DFT (PBEsol) run on HfWCN in P3m1 finished: volume = 11.2 Å³/atom
SCAN run on Ir4P4Se3S in R3 finished: volume = 15.8 Å³/atom